Relaxed structures from a DFT study of an O vacancy near the interface of SiO2 on relaxed Si0.25Ge0.75(001)

They can include metastable forms and reference structures, such as a clean host or a free molecule. Learned potentials proposed many of the starting structures, and made any amorphous part.

A periodic cell (Ge70H4O71Si66, charge +2), relaxed in r2SCAN:
211
Lattice="11.2212 0 0 0 11.2212 0 0.0683 0.5976 30.4881" pbc="T T T"
O 10.538 5.616 0.082
O 11.106 0.329 0.374
Ge 1.641 7.422 0.413
O 3.557 11.152 0.377
Ge 6.66 1.156 0.456
O 5.327 9.303 0.483
Si 4.755 4.821 0.705
Si 6.65 6.377 0.742
Si 0.926 1.527 0.76
Si 10.061 10.37 0.807
Si 9.642 4.526 0.881
Si 2.749 0.402 1.749
Si 5.856 8.38 1.724
Ge 5.662 2.93 1.899
Ge 2.865 5.828 1.851
Ge 0.091 8.636 1.934
Ge 8.315 0.193 2.018
Ge 11.04 3.063 2.117
Ge 8.304 5.762 2.328
Ge 4.16 1.608 3.289
Ge 1.447 4.42 3.322
Ge 4.26 7.27 3.265
Ge 7.04 9.825 3.314
Ge 1.569 10.042 3.258
Ge 9.854 7.283 3.402
Ge 9.686 1.608 3.488
Ge 7.001 4.19 3.557
Ge 0.031 0.143 4.727
Ge 5.571 0.094 4.683
Si 2.827 3.01 4.745
Si 2.893 8.64 4.735
Ge 0.018 5.795 4.783
Ge 5.55 5.762 4.776
Si 8.465 8.619 4.828
Si 8.415 2.945 4.991
Ge 1.433 1.597 6.111
Ge 1.467 7.233 6.107
Ge 7.054 7.166 6.128
Si 4.221 9.976 6.139
Si 9.857 9.986 6.15
Ge 6.985 1.485 6.178
Si 4.177 4.364 6.152
Si 9.85 4.382 6.187
Ge 5.627 8.594 7.548
Ge 2.841 0.161 7.551
Ge 0.028 2.983 7.573
Ge 5.582 2.966 7.567
Ge 2.823 5.778 7.568
Ge 8.449 5.767 7.588
Ge 0.025 8.602 7.571
Ge 8.461 11.343 7.589
Ge 4.203 1.574 9.009
Ge 9.841 1.575 8.986
Ge 7.049 4.331 8.984
Ge 1.442 4.359 8.995
Ge 4.226 7.193 8.973
Ge 9.832 7.195 8.998
Ge 7.053 9.949 8.995
Ge 1.456 9.973 8.996
Si 2.845 2.994 10.419
Si 8.47 2.966 10.403
Ge 11.22 5.742 10.42
Ge 5.614 5.754 10.403
Si 2.858 8.582 10.41
Si 8.435 8.584 10.414
Ge 0.027 11.377 10.432
Ge 5.642 11.376 10.424
Si 9.816 9.956 11.746
Ge 1.468 1.604 11.807
Ge 7.09 1.593 11.803
Si 9.828 4.326 11.785
Si 4.219 4.361 11.779
Ge 1.462 7.148 11.766
Ge 7.038 7.178 11.783
Si 4.248 9.951 11.762
Ge 11.191 8.538 13.115
Ge 11.248 3.005 13.241
Ge 5.668 3.051 13.192
Ge 2.835 5.711 13.233
Ge 8.433 5.721 13.174
Ge 5.596 8.568 13.219
Ge 2.918 11.377 13.17
Ge 8.494 11.357 13.211
Ge 1.413 9.944 14.434
Ge 4.355 1.588 14.591
Ge 9.851 7.08 14.577
Ge 7.106 9.905 14.603
Ge 9.857 1.59 14.655
Ge 1.458 4.332 14.748
Ge 7.012 4.46 14.711
Ge 4.152 7.18 14.658
Si 2.682 8.589 15.947
Si 8.451 3.02 16.01
Si 8.529 8.515 15.966
Ge 0.106 11.333 15.967
Ge 5.775 11.355 16.022
Si 2.902 2.854 16.053
Ge 11.254 5.806 16.166
Ge 5.577 5.919 16.177
Si 2.064 0.848 17.145
Si 10.338 9.503 17.137
Ge 3.796 10.358 17.065
Si 0.858 7.823 17.291
Si 7.238 1.546 17.355
Si 4.268 4.287 17.394
Ge 9.931 4.19 17.525
Si 7.086 7.377 17.475
H 10.961 3.14 17.966
O 8.459 0.898 18.269
O 7.754 6.223 18.393
O 3.26 5.062 18.471
O 6.559 8.543 18.508
H 4.013 10 18.532
Si 5.565 2.664 18.56
O 9.943 9.953 18.667
O 1.875 0.8 18.794
O 1.056 7.695 18.93
O 4.375 1.612 18.981
Si 8.909 5.494 19.262
Si 9.065 11.11 19.39
Si 2.942 1.579 19.742
O 0.89 5.221 19.696
Si 2.381 4.619 19.767
O 9.96 6.63 19.763
O 2.285 3.034 19.869
O 6.273 3.173 19.917
Si 0.337 6.715 20.011
Si 6.747 9.157 20.008
O 7.77 10.402 20.057
O 10.038 0.681 20.435
O 8.202 4.809 20.55
O 5.309 9.681 20.559
Si 6.741 4.261 21.005
O 5.633 5.438 21.007
O 7.28 7.999 21.028
O 3.029 5.132 21.134
O 3.212 0.959 21.187
O 4.028 7.512 21.291
O 0.657 7.196 21.509
Si 4.272 5.968 21.689
Si 4.525 8.964 21.795
Si 10.603 11.537 21.927
O 9.931 10.09 22.168
O 0.987 11.364 22.164
O 3.237 9.807 22.265
O 6.822 3.486 22.399
Si 2.597 11.299 22.387
Si 7.068 7.903 22.639
O 10.064 1.402 22.992
O 5.666 8.696 22.954
Si 0.453 7.01 23.107
O 7.033 6.37 23.155
O 4.268 5.773 23.289
O 10.599 5.828 23.365
O 8.32 8.499 23.437
Si 9.723 9.256 23.522
O 3.102 0.643 23.814
O 1.883 6.796 23.812
O 11.014 8.33 23.756
Si 6.602 3.007 23.922
O 5.204 2.228 24.107
O 7.756 1.928 24.27
Si 9.368 2.06 24.297
O 9.699 3.625 24.298
Si 3.232 6.201 24.458
Si 9.736 5.208 24.601
Si 7.367 5.838 24.675
O 6.679 4.355 24.843
O 9.58 10.23 24.771
Si 4.106 1.334 24.881
O 2.862 4.892 25.31
O 3.979 7.29 25.393
O 9.906 1.374 25.673
O 6.631 6.93 25.684
O 3.2 2.323 25.774
O 10.668 5.392 25.924
O 4.813 11.499 25.905
Si 10.227 11.039 25.974
O 0.613 10.814 26.082
Si 3.237 3.793 26.412
Si 5.251 7.513 26.373
O 5.219 9.08 26.831
O 4.663 4.09 27.107
Si 4.524 10.514 27.167
O 2.908 10.445 27.343
O 9.582 10.437 27.342
Si 10.618 5.14 27.505
Si 1.427 11.045 27.468
O 2.167 3.859 27.599
O 5.053 6.642 27.731
O 1.29 1.391 27.821
O 10.883 3.594 27.967
O 9.136 5.615 27.97
Si 5.216 5.11 28.215
O 0.503 6.103 28.215
Si 1.101 2.906 28.31
O 6.758 4.67 28.438
Si 10.29 9.806 28.647
O 0.641 10.238 28.646
O 5.055 11.091 28.619
O 10.301 8.199 28.807
Si 8.017 5.41 29.098
Si 0.122 7.106 29.427
O 4.451 4.995 29.647
H 7.444 2.32 29.728
O 7.484 6.819 29.755
O 1.4 2.931 29.902
O 9.483 10.4 29.918
Si 5.081 11.318 30.236
O 8.664 4.474 30.28
H 2.737 9.044 30.424

A periodic cell (Ge70H4O71Si66, charge +1, net moment 1 μB), relaxed in r2SCAN:
211
Lattice="11.2212 0 0 0 11.2212 0 0.0683 0.5976 30.4881" pbc="T T T"
O 10.748 5.337 0.02
O 11.117 0.349 0.308
O 3.567 11.202 0.41
Ge 6.697 1.215 0.543
Ge 1.704 7.398 0.466
O 5.336 9.345 0.492
Si 4.791 4.808 0.738
Si 6.654 6.413 0.702
Si 0.921 1.538 0.79
Si 9.64 4.464 0.832
Si 10.065 10.399 0.777
Si 5.859 8.389 1.725
Si 2.74 0.44 1.786
Ge 2.909 5.809 1.883
Ge 0.102 8.66 1.899
Ge 8.352 0.189 2.043
Ge 5.688 2.96 1.965
Ge 10.996 3.026 2.136
Ge 8.337 5.782 2.245
Ge 4.161 1.626 3.323
Ge 1.432 4.41 3.321
Ge 4.292 7.273 3.288
Ge 7.038 9.827 3.321
Ge 1.575 10.053 3.268
Ge 9.868 7.295 3.382
Ge 9.697 1.582 3.549
Ge 7.055 4.238 3.567
Ge 0.042 0.133 4.744
Ge 5.575 0.101 4.677
Si 2.815 3.023 4.749
Si 2.901 8.648 4.718
Ge 0.02 5.805 4.757
Ge 5.586 5.765 4.778
Si 8.48 8.621 4.806
Si 8.432 2.959 4.989
Ge 1.434 1.605 6.126
Ge 1.464 7.245 6.101
Ge 7.066 7.185 6.136
Si 4.22 9.987 6.141
Ge 6.981 1.508 6.178
Si 4.176 4.383 6.153
Si 9.86 4.399 6.193
Si 9.852 9.986 6.162
Ge 2.842 0.17 7.536
Ge 5.576 2.975 7.542
Ge 2.818 5.797 7.539
Ge 5.628 8.611 7.524
Ge 0.027 2.999 7.557
Ge 8.456 5.777 7.569
Ge 0.023 8.604 7.55
Ge 8.455 11.361 7.561
Ge 4.197 1.592 9.001
Ge 9.833 1.59 8.976
Ge 7.041 4.347 8.969
Ge 1.438 4.38 8.984
Ge 4.216 7.216 8.961
Ge 9.829 7.207 8.994
Ge 1.446 9.986 8.986
Ge 7.045 9.969 8.983
Si 2.838 3.013 10.382
Si 8.459 2.981 10.365
Ge 5.6 5.767 10.357
Ge 11.213 5.752 10.391
Si 2.851 8.605 10.38
Si 8.428 8.601 10.373
Ge 5.631 11.39 10.392
Ge 11.237 11.388 10.397
Ge 1.446 7.174 11.744
Ge 7.021 7.195 11.746
Si 9.797 9.973 11.72
Ge 1.458 1.625 11.775
Ge 7.074 1.612 11.777
Si 9.813 4.337 11.758
Si 4.206 4.382 11.751
Si 4.23 9.983 11.751
Ge 5.644 3.066 13.147
Ge 8.409 5.731 13.117
Ge 11.173 8.563 13.071
Ge 2.901 11.417 13.148
Ge 11.233 3.012 13.191
Ge 2.824 5.732 13.187
Ge 5.584 8.585 13.171
Ge 8.474 11.373 13.164
Ge 1.381 9.984 14.401
Ge 9.814 7.102 14.517
Ge 4.331 1.644 14.595
Ge 9.842 1.596 14.608
Ge 4.145 7.199 14.619
Ge 7.07 9.938 14.565
Ge 1.436 4.353 14.692
Ge 6.989 4.469 14.663
Si 8.421 3.009 15.945
Si 8.495 8.538 15.906
Si 2.666 8.616 15.881
Ge 0.077 11.36 15.957
Ge 5.751 11.382 16.005
Si 2.855 2.92 16.06
Ge 11.226 5.824 16.08
Ge 5.568 5.932 16.138
Ge 3.745 10.392 17.026
Si 2.027 0.902 17.13
Si 10.31 9.495 17.078
Si 0.843 7.826 17.188
Si 7.261 1.539 17.337
Ge 9.901 4.195 17.422
Si 4.296 4.3 17.395
Si 7.065 7.398 17.42
H 10.926 3.171 17.935
O 8.482 0.901 18.279
O 7.771 6.326 18.418
Si 5.572 2.651 18.492
O 6.46 8.543 18.465
H 3.927 10.019 18.496
O 9.869 9.87 18.632
O 3.538 5.038 18.717
O 1.864 0.9 18.799
O 1.077 7.651 18.833
O 4.416 1.573 18.958
Si 8.908 5.471 19.176
Si 9.027 11.043 19.353
O 1.056 5.153 19.645
Si 3.003 1.557 19.742
O 10.034 6.504 19.745
O 6.1 3.304 19.887
Si 2.538 4.594 19.908
Si 0.415 6.623 19.879
Si 6.635 9.186 19.936
O 7.691 10.399 20.022
O 2.456 3.024 20.076
O 10.007 0.502 20.471
O 8.175 4.813 20.488
O 5.191 9.715 20.502
Si 6.76 4.232 20.989
O 7.137 8.066 21.028
O 3.27 0.859 21.16
O 5.68 5.412 21.349
O 3.055 5.133 21.379
O 0.79 7.05 21.388
O 4.029 7.529 21.355
Si 4.292 6.031 21.807
Si 4.424 9.053 21.766
Si 10.601 11.337 21.931
O 10.344 9.748 22.122
O 0.97 11.54 22.227
O 6.96 3.347 22.316
O 3.086 9.787 22.258
Si 2.571 11.334 22.393
Si 6.981 8.179 22.633
Si 0.477 6.639 22.901
O 9.736 0.959 23.011
O 5.545 8.894 22.961
O 0.136 5.09 23.227
O 6.987 6.675 23.263
O 8.169 8.967 23.335
O 10.391 7.445 23.386
Si 9.779 8.931 23.385
O 4.39 6.113 23.58
O 1.845 7.002 23.725
O 3.153 0.641 23.808
Si 6.639 3.029 23.855
O 5.373 2.053 24.037
Si 6.012 6.017 24.334
Si 9.44 1.751 24.387
Si 10.354 4.58 24.429
O 7.941 2.346 24.481
O 10.502 2.964 24.508
O 6.286 4.469 24.573
Si 2.992 6.418 24.647
O 10.198 9.576 24.765
Si 4.161 1.352 24.856
O 2.725 4.982 25.268
O 9.585 0.763 25.643
O 3.301 2.484 25.612
O 5.941 6.946 25.631
O 3.468 7.499 25.724
O 10.83 5.229 25.844
Si 10.304 10.587 25.981
O 4.761 11.583 25.992
O 0.672 10.788 26.191
Si 3.196 3.88 26.377
Si 4.833 7.659 26.616
O 4.6 4.33 27.019
O 5.066 9.198 26.971
O 9.617 9.95 27.296
Si 4.48 10.683 27.32
Si 10.643 5.183 27.456
O 2.149 3.818 27.565
O 2.89 10.6 27.557
Si 1.368 11.079 27.62
O 9.152 5.689 27.846
O 1.159 1.423 27.888
O 10.872 3.667 28.024
O 4.825 6.773 27.953
O 0.525 6.201 28.094
O 6.74 4.861 28.282
Si 5.165 5.201 28.262
Si 1.067 2.946 28.377
Si 10.265 9.661 28.748
O 0.591 10.187 28.725
O 5.121 11.259 28.692
Si 8.03 5.516 29.004
O 10.295 8.099 29.103
Si 0.232 7.015 29.489
O 4.489 4.878 29.684
O 7.494 6.903 29.691
H 7.434 2.352 29.771
O 1.43 2.982 29.939
O 9.434 10.454 29.877
O 8.645 4.538 30.157
Si 5.12 11.406 30.338
H 2.773 9.007 30.396

A periodic cell (Ge70H4O71Si66, charge +2, net moment 2 μB), relaxed in r2SCAN:
211
Lattice="11.2212 0 0 0 11.2212 0 0.0683 0.5976 30.4881" pbc="T T T"
O 10.76 5.344 0.024
O 11.116 0.351 0.317
Ge 1.707 7.4 0.446
O 3.571 11.2 0.409
Ge 6.698 1.212 0.53
O 5.34 9.343 0.487
Si 4.792 4.805 0.727
Si 6.662 6.408 0.693
Si 0.922 1.542 0.781
Si 9.648 4.463 0.816
Si 10.063 10.398 0.768
Si 5.862 8.389 1.716
Si 2.744 0.438 1.778
Ge 2.907 5.81 1.872
Ge 0.105 8.655 1.89
Ge 8.35 0.191 2.038
Ge 5.689 2.958 1.958
Ge 10.998 3.03 2.135
Ge 8.344 5.777 2.239
Ge 4.162 1.629 3.314
Ge 1.434 4.412 3.309
Ge 4.287 7.273 3.274
Ge 7.043 9.827 3.311
Ge 1.572 10.052 3.254
Ge 9.87 7.294 3.368
Ge 9.693 1.585 3.537
Ge 7.056 4.238 3.553
Ge 0.045 0.134 4.741
Ge 5.577 0.101 4.676
Si 2.818 3.025 4.747
Si 2.9 8.647 4.716
Ge 0.021 5.807 4.757
Ge 5.584 5.772 4.773
Si 8.479 8.618 4.805
Si 8.429 2.961 4.991
Ge 1.436 1.606 6.118
Si 4.181 4.384 6.142
Ge 1.466 7.245 6.093
Ge 7.067 7.184 6.13
Si 4.221 9.987 6.132
Ge 6.982 1.506 6.171
Si 9.86 4.399 6.184
Si 9.855 9.984 6.151
Ge 2.844 0.169 7.54
Ge 5.576 2.978 7.549
Ge 2.822 5.797 7.545
Ge 5.628 8.61 7.53
Ge 0.029 2.998 7.562
Ge 8.456 5.778 7.575
Ge 0.025 8.604 7.556
Ge 8.458 11.357 7.566
Ge 4.199 1.591 9
Ge 9.834 1.589 8.972
Ge 7.042 4.347 8.967
Ge 1.441 4.38 8.981
Ge 4.217 7.216 8.96
Ge 9.83 7.207 8.992
Ge 1.449 9.986 8.984
Ge 7.045 9.969 8.982
Si 2.839 3.012 10.391
Si 8.459 2.979 10.375
Ge 5.602 5.768 10.37
Ge 11.217 5.754 10.4
Si 2.851 8.605 10.392
Si 8.428 8.599 10.383
Ge 5.633 11.391 10.403
Ge 11.239 11.39 10.406
Si 9.798 9.974 11.723
Ge 1.459 1.625 11.78
Ge 7.075 1.613 11.783
Si 9.815 4.337 11.76
Si 4.206 4.381 11.756
Ge 1.449 7.173 11.75
Ge 7.022 7.196 11.752
Si 4.231 9.982 11.755
Ge 8.41 5.73 13.127
Ge 11.173 8.563 13.082
Ge 11.234 3.013 13.203
Ge 5.645 3.067 13.16
Ge 2.825 5.731 13.2
Ge 5.583 8.585 13.182
Ge 2.903 11.417 13.158
Ge 8.476 11.373 13.175
Ge 1.383 9.983 14.407
Ge 9.815 7.101 14.525
Ge 4.331 1.642 14.603
Ge 9.844 1.596 14.617
Ge 4.145 7.199 14.628
Ge 7.071 9.938 14.572
Ge 1.436 4.353 14.702
Ge 6.991 4.47 14.674
Si 8.495 8.536 15.912
Si 2.667 8.618 15.888
Si 8.424 3.011 15.955
Ge 0.078 11.357 15.964
Ge 5.752 11.381 16.012
Si 2.858 2.919 16.068
Ge 11.224 5.822 16.091
Ge 5.567 5.932 16.148
Ge 3.748 10.391 17.033
Si 2.029 0.901 17.137
Si 10.308 9.494 17.086
Si 0.843 7.827 17.195
Si 7.262 1.539 17.343
Ge 9.903 4.192 17.436
Si 4.296 4.3 17.405
Si 7.064 7.399 17.429
H 10.932 3.166 17.933
O 8.487 0.897 18.27
O 7.772 6.318 18.412
Si 5.572 2.649 18.502
O 6.46 8.543 18.468
H 3.934 10.018 18.501
O 9.864 9.868 18.634
O 3.534 5.04 18.716
O 1.863 0.896 18.8
O 1.08 7.656 18.834
O 4.411 1.574 18.959
Si 8.909 5.475 19.186
Si 9.025 11.044 19.357
O 1.054 5.159 19.642
Si 2.999 1.558 19.748
O 10.034 6.514 19.739
O 6.11 3.302 19.89
Si 2.533 4.597 19.91
Si 0.415 6.628 19.883
Si 6.631 9.188 19.941
O 7.683 10.406 20.016
O 2.448 3.026 20.066
O 10.005 0.505 20.469
O 8.176 4.818 20.494
O 5.185 9.714 20.5
Si 6.761 4.234 20.996
O 7.139 8.071 21.03
O 3.265 0.862 21.164
O 5.677 5.411 21.345
O 3.053 5.132 21.38
O 0.79 7.056 21.389
O 4.027 7.527 21.354
Si 4.29 6.03 21.808
Si 4.419 9.052 21.766
Si 10.595 11.337 21.932
O 10.333 9.748 22.116
O 0.965 11.538 22.225
O 6.961 3.348 22.32
O 3.08 9.786 22.254
Si 2.565 11.331 22.394
Si 6.979 8.18 22.637
Si 0.475 6.642 22.901
O 9.728 0.958 23.009
O 5.541 8.894 22.96
O 0.136 5.091 23.219
O 6.982 6.674 23.26
O 8.166 8.966 23.342
O 10.388 7.445 23.385
Si 9.775 8.931 23.383
O 4.389 6.112 23.58
O 1.843 7.003 23.727
O 3.147 0.637 23.808
Si 6.636 3.028 23.859
O 5.367 2.054 24.036
Si 6.01 6.015 24.333
Si 9.436 1.752 24.385
Si 10.351 4.58 24.416
O 7.936 2.344 24.486
O 10.498 2.965 24.501
O 6.284 4.468 24.576
Si 2.99 6.417 24.646
O 10.205 9.579 24.76
Si 4.156 1.35 24.853
O 2.723 4.98 25.266
O 9.589 0.767 25.644
O 3.295 2.477 25.615
O 5.941 6.943 25.632
O 3.465 7.495 25.727
O 10.83 5.229 25.834
Si 10.306 10.59 25.975
O 4.757 11.579 25.988
O 0.674 10.788 26.194
Si 3.194 3.877 26.371
Si 4.833 7.656 26.614
O 4.599 4.324 27.017
O 5.065 9.194 26.975
O 9.618 9.949 27.29
Si 4.478 10.679 27.313
Si 10.643 5.182 27.442
O 2.15 3.819 27.564
O 2.891 10.599 27.568
Si 1.368 11.078 27.622
O 9.154 5.692 27.839
O 1.158 1.42 27.901
O 10.87 3.67 28.021
O 4.827 6.771 27.954
O 0.523 6.202 28.086
O 6.738 4.856 28.284
Si 5.163 5.199 28.252
Si 1.065 2.948 28.369
Si 10.264 9.661 28.739
O 0.59 10.186 28.729
O 5.124 11.26 28.686
Si 8.032 5.514 28.991
O 10.29 8.1 29.107
Si 0.23 7.016 29.474
O 4.489 4.875 29.68
O 7.499 6.901 29.687
H 7.44 2.361 29.768
O 1.423 2.991 29.938
O 9.432 10.453 29.873
O 8.651 4.54 30.15
Si 5.12 11.402 30.325
H 2.782 9.014 30.398

A periodic cell (Ge70H4O71Si66, charge +1, net moment 1 μB), relaxed in r2SCAN:
211
Lattice="11.2212 0 0 0 11.2212 0 0.0683 0.5976 30.4881" pbc="T T T"
O 10.525 5.611 0.079
O 11.103 0.326 0.364
Ge 1.637 7.418 0.432
O 3.551 11.153 0.374
Ge 6.657 1.158 0.467
O 5.32 9.303 0.486
Si 4.751 4.82 0.714
Si 6.64 6.379 0.749
Si 0.922 1.522 0.765
Si 10.058 10.369 0.814
Si 9.633 4.525 0.894
Si 5.851 8.377 1.729
Si 2.742 0.403 1.751
Ge 5.657 2.93 1.904
Ge 2.866 5.825 1.861
Ge 0.086 8.639 1.939
Ge 8.315 0.188 2.021
Ge 11.037 3.059 2.115
Ge 8.294 5.764 2.332
Ge 4.155 1.603 3.294
Ge 1.443 4.416 3.331
Ge 4.262 7.268 3.276
Ge 7.033 9.824 3.32
Ge 1.568 10.043 3.267
Ge 9.85 7.282 3.412
Ge 9.686 1.604 3.496
Ge 6.996 4.188 3.568
Ge 0.026 0.142 4.727
Ge 5.567 0.091 4.681
Si 2.823 3.006 4.745
Si 2.891 8.64 4.734
Ge 0.015 5.792 4.782
Ge 5.549 5.753 4.78
Si 8.464 8.619 4.827
Si 8.416 2.942 4.988
Ge 1.428 1.595 6.116
Ge 1.462 7.233 6.112
Ge 7.051 7.166 6.132
Si 4.217 9.975 6.145
Ge 6.981 1.486 6.181
Si 4.169 4.361 6.16
Si 9.847 4.38 6.193
Si 9.851 9.986 6.157
Ge 2.837 0.159 7.547
Ge 5.624 8.594 7.541
Ge 0.024 2.982 7.568
Ge 5.579 2.963 7.56
Ge 2.816 5.777 7.562
Ge 8.447 5.765 7.582
Ge 0.02 8.6 7.565
Ge 8.456 11.345 7.582
Ge 4.199 1.575 9.009
Ge 9.837 1.574 8.988
Ge 7.045 4.33 8.983
Ge 1.436 4.359 8.997
Ge 4.221 7.192 8.972
Ge 9.827 7.195 8.999
Ge 7.049 9.949 8.994
Ge 1.451 9.973 8.997
Si 2.841 2.994 10.407
Si 8.467 2.966 10.392
Ge 11.214 5.74 10.41
Ge 5.609 5.752 10.389
Si 2.855 8.582 10.399
Si 8.432 8.584 10.402
Ge 5.638 11.375 10.412
Ge 11.243 11.375 10.422
Si 9.81 9.956 11.743
Ge 1.464 1.605 11.8
Ge 7.085 1.593 11.795
Si 9.821 4.326 11.781
Si 4.214 4.362 11.773
Ge 1.455 7.15 11.761
Ge 7.032 7.177 11.775
Si 4.243 9.953 11.757
Ge 11.186 8.537 13.101
Ge 11.244 3.004 13.226
Ge 5.662 3.051 13.175
Ge 2.831 5.711 13.217
Ge 8.427 5.722 13.159
Ge 5.592 8.568 13.204
Ge 2.912 11.378 13.157
Ge 8.488 11.357 13.197
Ge 1.405 9.946 14.425
Ge 4.35 1.59 14.581
Ge 9.85 1.592 14.642
Ge 9.844 7.081 14.566
Ge 4.147 7.18 14.647
Ge 7.097 9.907 14.595
Ge 1.454 4.333 14.735
Ge 7.005 4.459 14.698
Si 2.675 8.588 15.933
Si 2.895 2.856 16.042
Si 8.442 3.017 15.994
Si 8.524 8.517 15.955
Ge 0.098 11.336 15.955
Ge 5.769 11.357 16.01
Ge 11.252 5.808 16.148
Ge 5.571 5.919 16.163
Si 2.054 0.849 17.132
Si 10.334 9.505 17.124
Ge 3.787 10.359 17.051
Si 7.232 1.547 17.346
Si 0.852 7.821 17.279
Si 4.265 4.285 17.382
Ge 9.925 4.191 17.502
Si 7.082 7.375 17.461
H 10.952 3.143 17.956
O 8.449 0.9 18.271
O 7.748 6.228 18.391
Si 5.558 2.661 18.547
O 3.263 5.055 18.473
O 6.555 8.539 18.505
H 3.999 10.001 18.519
O 9.941 9.954 18.659
O 1.867 0.802 18.787
O 1.048 7.689 18.923
O 4.37 1.606 18.975
Si 8.905 5.486 19.244
Si 9.061 11.108 19.381
Si 2.938 1.574 19.732
O 0.89 5.214 19.697
Si 2.381 4.613 19.764
O 9.954 6.617 19.763
O 2.285 3.029 19.88
O 6.25 3.168 19.918
Si 0.332 6.708 20.002
Si 6.747 9.153 20
O 7.772 10.395 20.058
O 10.034 0.677 20.433
O 8.196 4.797 20.534
O 5.31 9.678 20.56
Si 6.736 4.255 20.994
O 5.634 5.44 21.009
O 7.278 7.996 21.026
O 3.027 5.128 21.134
O 3.21 0.948 21.177
O 4.024 7.51 21.289
O 0.65 7.188 21.504
Si 4.27 5.966 21.686
Si 4.525 8.961 21.792
Si 10.602 11.537 21.923
O 9.929 10.091 22.17
O 0.986 11.361 22.165
O 3.239 9.804 22.268
O 6.824 3.485 22.393
Si 2.597 11.297 22.383
Si 7.068 7.899 22.635
O 10.067 1.404 22.99
O 5.663 8.689 22.953
Si 0.449 7.004 23.101
O 7.037 6.367 23.154
O 4.266 5.775 23.287
O 10.595 5.823 23.368
O 8.316 8.501 23.435
Si 9.721 9.254 23.521
O 3.103 0.643 23.81
O 1.879 6.792 23.808
O 11.01 8.324 23.751
Si 6.603 3.005 23.913
O 5.208 2.222 24.099
O 7.758 1.926 24.263
Si 9.37 2.057 24.297
O 9.7 3.622 24.306
Si 3.229 6.2 24.456
Si 9.735 5.206 24.608
Si 7.364 5.836 24.675
O 6.678 4.351 24.838
O 9.578 10.225 24.772
Si 4.108 1.333 24.878
O 2.86 4.893 25.309
O 3.974 7.291 25.39
O 9.904 1.367 25.671
O 6.624 6.928 25.679
O 3.205 2.328 25.767
O 10.665 5.396 25.93
O 4.813 11.501 25.905
Si 10.227 11.032 25.976
O 0.613 10.808 26.077
Si 3.236 3.795 26.414
Si 5.246 7.513 26.374
O 5.216 9.081 26.826
O 4.662 4.096 27.106
Si 4.523 10.517 27.172
O 2.906 10.448 27.335
O 9.584 10.431 27.343
Si 10.613 5.142 27.514
Si 1.425 11.046 27.465
O 2.164 3.857 27.596
O 5.048 6.643 27.729
O 1.285 1.393 27.804
O 10.88 3.594 27.962
O 9.13 5.613 27.973
Si 5.215 5.111 28.222
O 0.502 6.102 28.221
Si 1.097 2.905 28.312
O 6.757 4.674 28.433
O 0.641 10.241 28.643
O 5.053 11.091 28.622
Si 10.291 9.804 28.654
O 10.307 8.197 28.805
Si 8.014 5.41 29.108
Si 0.124 7.104 29.441
O 4.449 4.995 29.649
H 7.437 2.31 29.73
O 7.477 6.818 29.757
O 1.398 2.922 29.898
O 9.482 10.4 29.918
Si 5.079 11.321 30.245
O 8.659 4.471 30.283
H 2.726 9.037 30.423
